[B3LYP-D4/C-PCM with 12 explicit outer waters] [GeCl2(H2O)](aq), trigonal pyramidal, singlet: average Ge–Cl bond length = 2.369 Å, mean Ge–O(water) bond distance = 1.986 Å, nHB donated to outer-shell waters = 2, count of accepted hydrogen bonds from outer-sphere water = 3